In4AlP3Sb2 [#119]
functional: MACE-MPA-0 (machine-learned potential)
volume per atom: 29.0 A^3/atom

Li2BeSnSe4 [#82], at 1 GPa
functional: LDA
computed E_g^dir: 1.808 eV

TaTi2 [#194]
functional: r²SCAN
formation energy per atom: 0.18 eV/atom

Ti2SiGeO8 [#119], on the lattice of Zr2SiGeO8
functional: r²SCAN
computed band-gap energy: 2.48 eV